DFT results

* gas-phase reaction Al(CH3CH(CH2)CH3)2I → Al(CH3CH(CH2)CH3)(CH3)I + CH3CHCH2: transition-state theory on ωB97M(2)//PBE0-D3(BJ) with Lindemann falloff (remark: the same calculation in ωB97M-V missed its lab check on main-group rates) log10 of the rate constant in s⁻¹ (300 °C, in 100 Pa of N2) -1.3
* gas-phase reaction Al(CH3CH(CH2)CH3)2(Me-amd) → Al(CH3NC(CH2)NCH3)(CH3CH(CH2)CH3) + CH3CH(CH3)CH3, Me-amd: N,N'-dimethylacetamidinate: transition-state theory on PBE0-D3(BJ) with Lindemann falloff (remark: the same calculation in ωB97M-V missed its lab check on main-group rates) log10 of the rate constant in s⁻¹ (300 °C, in 100 Pa of N2) -10.2
* B migration toward the Al-terminated (100) face of RuAl from below, areal density 1.4 B atoms/nm², from the strongest binding site no more than 2.15 Å below the surface to the strongest one on it: RPBE + harmonic transition-state theory on rescaled rev-vdW-DF2 geometries and vibrations (remark: not checked against measurements; metastable, as a structure with a displaced host atom lies lower) log10 of the rate constant in s⁻¹ (200 °C) 3.1, log10 of the rate constant in s⁻¹ (300 °C) 4.8, log10 of the rate constant in s⁻¹ (400 °C) 6.0
* Si22C22O33H66 supercell representing low-k OSG (SiCOH) with one terminal methyl per Si, reaction Si-CH3 + NH3 → Si-NH2 + CH4 of one molecule with one Si-CH3 bond, at one 1.84 Å Si–C linkage selected for a low-energy saddle point, target Si bonded to 3 O and 1 C, leaving C to 3 H and 1 Si, with Si–C–X angles of 111°, 111° and 112°: transition-state theory on r2SCAN+rVV10 (remark: not checked against measurements; the glass is a bond-switching model; may be several orders of magnitude too high; no tunnelling or back reaction) log10 of the rate constant in s⁻¹ (once the molecule is beside the bond, 25 °C) -19.7, log10 of the rate per bond in s⁻¹ (in equilibrium with the gas at 1 bar, 25 °C) -21.8
* inward diffusion of O at the Si-terminated MnP-type RhSi(011) surface, axes b < a < c, 1.3 O atoms/nm², from its most stable site on the surface to that up to 2.15 Å deep: RPBE + harmonic transition-state theory on rescaled rev-vdW-DF2 geometries and vibrations (remark: not checked against measurements) log10 of the rate constant in s⁻¹ (200 °C) -17.1, log10 of the rate constant in s⁻¹ (300 °C) -12.0, log10 of the rate constant in s⁻¹ (400 °C) -8.3
* fluorine outdiffusion at the rhodium (111) surface, 1.8 F atoms/nm², from its most stable site 2.15 to 4.3 Å deep to that on the surface: BEEF-vdW + harmonic transition-state theory on rescaled rev-vdW-DF2 geometries and vibrations (remark: not checked against measurements; metastable, as a structure with a displaced host atom lies lower; a lower minimum on the inner side makes the barrier from there higher; the saddle leads to a state with a displaced host atom) log10 of the rate constant in s⁻¹ (200 °C) -1.9, log10 of the rate constant in s⁻¹ (300 °C) 0.7, log10 of the rate constant in s⁻¹ (400 °C) 2.5
* inward hopping of F atoms at the Al3Sc(111) surface with Al/Sc termination, F areal density 1.1 nm⁻², from the energetically preferred site in the top 2.15 Å to that 2.15–4.3 Å below the surface: r2SCAN+rVV10 + harmonic transition-state theory on rescaled rev-vdW-DF2 geometries and vibrations (remark: not checked against measurements) log10 of the rate constant in s⁻¹ (200 °C) 8.4, log10 of the rate constant in s⁻¹ (300 °C) 9.1, log10 of the rate constant in s⁻¹ (400 °C) 9.6
* hydrogenated amorphous silicon nitride (SiN:H) with 20% H (modelled as Si44N62H26), reaction Si-N + H2S → Si-SH + H-N of one molecule with one Si-N bond, at one 1.79 Å bond picked for a low transition state, for a low product and as typical, with the attacked Si bonded to 1 H and 3 N, and the leaving N to 1 H and 2 Si at angles of 109° and 136° to the bond: transition-state theory on r2SCAN+rVV10 (remark: not checked against measurements; the glass is a bond-switching model; may be several orders of magnitude too high; no tunnelling or back reaction) log10 of the rate constant in s⁻¹ (once the molecule is beside the bond, 25 °C) 10.7
* MgAl2O4 glass, reaction Mg-O + H2O → Mg-OH + H-O of one molecule with one Mg-O bond, at one 2.14 Å bond picked for a low product, with the attacked Mg bonded to 5 O, and the leaving O to 2 Al and 2 Mg at angles of 106°, 116° and 130° to the bond: transition-state theory on r2SCAN+rVV10 (remark: not checked against measurements; a learned potential made the glass; other bonds change too; may be several orders of magnitude too high; the search is unsure in glasses with a metal; no tunnelling or back reaction) log10 of the rate constant in s⁻¹ (once the molecule is beside the bond, 25 °C) 5.2
* a-SiBCN containing 8 at.% H (Si28B24N54C8H10 cell), reaction Si-C + H2 → Si-H + H-C of one molecule with one Si-C bond, at one 1.77 Å bond picked for a low transition state and for a low product, with the attacked Si bonded to 2 N and 1 C, and the leaving C to 1 B and 2 Si at angles of 110° and 117° to the bond: transition-state theory on r2SCAN+rVV10 (remark: not checked against measurements; the glass is a bond-switching model; other bonds change too; this glass's gap and easiest reactions may be those of defects; the attacked bond doesn't fully break; no tunnelling or back reaction) log10 of the rate constant in s⁻¹ (once the molecule is beside the bond, 400 °C) 3.0, log10 of the rate per bond in s⁻¹ (in equilibrium with the gas at 1 bar, 400 °C) -0.2, log10 of the rate constant in s⁻¹ (once the molecule is beside the bond, 900 °C) 5.8, log10 of the rate per bond in s⁻¹ (in equilibrium with the gas at 1 bar, 900 °C) 2.5
* Zr2Al2O7 glass, reaction Al-O + NH3 → Al-NH2 + H-O of one molecule with one Al-O bond, for one 1.83 Å Al–O bond chosen for a low-energy transition state, attacked Al bonded to 5 O, leaving O bonded to 2 Al and 1 Zr at 111° and 127° to that bond: transition-state theory on r2SCAN+rVV10 (remark: not checked against measurements; a learned potential made the glass; other bonds change too; the search is unsure in glasses with a metal; the attacked bond doesn't fully break; no tunnelling or back reaction) log10 of the rate constant in s⁻¹ (once the molecule is beside the bond, 400 °C) 4.3, log10 of the rate per bond in s⁻¹ (in equilibrium with the gas at 1 bar, 400 °C) -2.9, log10 of the rate constant in s⁻¹ (once the molecule is beside the bond, 900 °C) 8.1, log10 of the rate per bond in s⁻¹ (in equilibrium with the gas at 1 bar, 900 °C) 0.3
* GeO2 glass, reaction Ge-O + HF → Ge-F + H-O of one molecule with one Ge-O bond, at one 1.76 Å bond picked as typical, with the attacked Ge bonded to O at 1.75, O at 1.76, O at 1.77 and O at 1.77 Å, and the leaving O to 2 Ge at an angle of 126° to the bond: transition-state theory on r2SCAN+rVV10 (remark: not checked against measurements; a learned potential made the glass; may be several orders of magnitude too high; the attacked bond doesn't fully break; no tunnelling or back reaction) log10 of the rate constant in s⁻¹ (once the molecule is beside the bond, 25 °C) -3.5, log10 of the rate per bond in s⁻¹ (in equilibrium with the gas at 1 bar, 25 °C) -3.5
* amorphous Ta2O5, reaction Ta-O + H2 → Ta-H + H-O of one molecule with one Ta-O bond, at one 2.05 Å bond picked as typical, with the attacked Ta bonded to 6 O, and the leaving O to 3 Ta at angles of 108° and 124° to the bond: transition-state theory on r2SCAN+rVV10 (remark: not checked against measurements; a learned potential made the glass; may be several orders of magnitude too high; the search is unsure in glasses with a metal; reducing the cations instead may be far more favourable; rough, as the saddle's unstable mode wasn't resolved; the attacked bond doesn't fully break; a higher saddle may lie on the way; no tunnelling or back reaction) log10 of the rate constant in s⁻¹ (once the molecule is beside the bond, 25 °C) -9.9, log10 of the rate per bond in s⁻¹ (in equilibrium with the gas at 1 bar, 25 °C) -26.9
* outward diffusion of F at the stepped Mo(321) surface, 1.8 F atoms/nm², from its most stable site up to 2.15 Å deep to that on the surface: r2SCAN+rVV10 + harmonic transition-state theory on rescaled rev-vdW-DF2 geometries and vibrations (remark: not checked against measurements; a host atom moved far off its site) log10 of the rate constant in s⁻¹ (200 °C) 9.1, log10 of the rate constant in s⁻¹ (300 °C) 9.7, log10 of the rate constant in s⁻¹ (400 °C) 10.1
* hydrogenated amorphous silicon carbide (SiC:H) with 42% H (modelled as Si40C44H60), reaction Si-Si + HF → Si-F + H-Si of one molecule with one Si-Si bond, at one 2.4 Å bond picked as typical, with the attacked Si bonded to 1 H, 1 C and 2 Si, and the leaving Si to 3 C and 1 Si at angles of 89°, 111° and 119° to the bond: transition-state theory on r2SCAN+rVV10 (remark: not checked against measurements; the glass is a bond-switching model; other bonds change too; may be several orders of magnitude too high; the highest of 2 saddles; no tunnelling or back reaction) log10 of the rate constant in s⁻¹ (once the molecule is beside the bond, 25 °C) -19.9, log10 of the rate per bond in s⁻¹ (in equilibrium with the gas at 1 bar, 25 °C) -19.9
* C migration (inward) at CoSi2(111) (Si termination), 2.0 C atoms per nm², from the lowest-energy adsorption site to the lowest-energy subsurface site at depth ≤ 2.58 Å: r2SCAN+rVV10 + harmonic transition-state theory on rescaled rev-vdW-DF2 geometries and vibrations (remark: not checked against measurements; the thin clean slab is slightly more stable with its upper planes slid) log10 of the rate constant in s⁻¹ (200 °C) 12.9, log10 of the rate constant in s⁻¹ (300 °C) 12.9, log10 of the rate constant in s⁻¹ (400 °C) 12.9
* outward diffusion of H at the Ru/Si-terminated CsCl-type RuSi(110) surface, 1.4 H atoms/nm², from its most stable site up to 2.15 Å deep to that on the surface, no tunneling: rev-vdW-DF2 + harmonic transition-state theory (remark: not checked against measurements) log10 of the rate constant in s⁻¹ (200 °C) 12.7, log10 of the rate constant in s⁻¹ (300 °C) 12.8, log10 of the rate constant in s⁻¹ (400 °C) 12.9
* outward diffusion of C at the stepped Ir(211) surface, 1.4 C atoms/nm², from its most stable site up to 2.15 Å deep to that on the surface: rev-vdW-DF2 + harmonic transition-state theory log10 of the rate constant in s⁻¹ (200 °C) 12.5, log10 of the rate constant in s⁻¹ (300 °C) 12.6, log10 of the rate constant in s⁻¹ (400 °C) 12.6
* inward diffusion of H at the Ni/Si-terminated NiSi(111) surface, axes b < a < c, 1.3 H atoms/nm², from its most stable site on the surface to that up to 2.15 Å deep, no tunneling: BEEF-vdW + harmonic transition-state theory on rescaled rev-vdW-DF2 geometries and vibrations (remark: not checked against measurements; a lower route may have been missed) log10 of the rate constant in s⁻¹ (200 °C) -2.1, log10 of the rate constant in s⁻¹ (300 °C) 0.6, log10 of the rate constant in s⁻¹ (400 °C) 2.5
* amorphous Si44O66 (SiOₓ, x = 1.5), reaction Si-Si + NH3 → Si-NH2 + H-Si of one molecule with one Si-Si bond, at one 2.34 Å bond picked as typical, with the attacked Si bonded to 2 O and 2 Si, and the leaving Si to 4 Si at angles of 96°, 97° and 104° to the bond: transition-state theory on r2SCAN+rVV10 (remark: not checked against measurements; the glass is a bond-switching model; other bonds change too; may be several orders of magnitude too high; the highest of 2 saddles; includes the molecule's move from another atom, where it may react more easily; no tunnelling or back reaction) log10 of the rate constant in s⁻¹ (once the molecule is beside the bond, 25 °C) -41.1
* InGaZnO4 glass, reaction In-O + H2O → In-OH + H-O of one molecule with one In-O bond, attack at the In of one InO6 unit, on a typical 2.19 Å bond whose leaving O is shared by 4 In at 108°, 112° and 139° to it: transition-state theory on r2SCAN+rVV10 (remark: not checked against measurements; a learned potential made the glass; other bonds change too; the search is unsure in glasses with a metal; includes the molecule's move from another atom, where it may react more easily; the attacked bond doesn't fully break; no tunnelling or back reaction) log10 of the rate constant in s⁻¹ (once the molecule is beside the bond, 400 °C) 6.5, log10 of the rate constant in s⁻¹ (once the molecule is beside the bond, 900 °C) 9.4
* gas-phase reaction Al(CH3CH(CH2)CH3)2(EtCp) → AlH(CH3CH(CH2)CH3)(EtCp) + CH3C(CH2)CH3: transition-state theory on r2SCAN-D4//PBE0-D3(BJ) with Lindemann falloff (remark: the same calculation in ωB97M-V missed its lab check on main-group rates) log10 of the rate constant in s⁻¹ (300 °C, in 100 Pa of N2) 2.1
* porous OSG low-k dielectric (SiCOH) with Si:CH3 = 3:2 (represented by Si27C18O45H54), reaction Si-O + HF → Si-F + H-O of one molecule with one Si-O bond, at a typical Si–O–Si linkage of 139°, breaking bond 1.62 Å, target Si bonded to 3 O and 1 C, leaving O to 2 Si: transition-state theory on r2SCAN+rVV10 (remark: not checked against measurements; the glass is a bond-switching model; may be several orders of magnitude too high; the highest of 2 saddles; rough, as the saddle's unstable mode wasn't resolved; no tunnelling or back reaction) log10 of the rate constant in s⁻¹ (once the molecule is beside the bond, 25 °C) -11.6, log10 of the rate per bond in s⁻¹ (in equilibrium with the gas at 1 bar, 25 °C) -11.6
* hydrogenated amorphous silicon carbonitride (SiCN:H) with 39% H (modelled as Si36N22C28H54), reaction Si-CH3 + CH3OH → Si-OCH3 + CH4 of one molecule with one Si-CH3 bond, at one 1.87 Å bond picked as typical, with the attacked Si bonded to 1 H and 3 C, and the leaving C to 3 H and 1 Si at angles of 105°, 113° and 114° to the bond: transition-state theory on r2SCAN+rVV10 (remark: not checked against measurements; the glass is a bond-switching model; may be several orders of magnitude too high; no tunnelling or back reaction) log10 of the rate constant in s⁻¹ (once the molecule is beside the bond, 25 °C) -28.1, log10 of the rate per bond in s⁻¹ (in equilibrium with the gas at 1 bar, 25 °C) -28.1